Simulation summary

| Crystal | Symmetry | Case | Functional | Result | experimental value |
|---|---|---|---|---|---|
| orthorhombic C1 Si1 Zr3 | Cmcm | (130) facet | RPBE | energy of oxygen adsorption with the revised Perdew–Burke–Ernzerhof (RPBE) functional -2.94 eV | - |
| BeTe | F-43m | - | DD-RSH-CAM with spin-orbit coupling | computed band-gap energy 2.64 eV | band gap 2.8 eV (zinc blende, 300 K, indirect, optical reflection) |
| rhombohedral C1 N1 Zr2 | R-3m | - | r2SCAN, from the optical spectrum | intraband plasma energy ħω_p 6.21 eV | - |
| orthorhombic tantalum tin carbide Ta₃SnC | Cmcm | - | r²SCAN | modulus of rigidity (G) 67 GPa; Young's modulus E 180 GPa | - |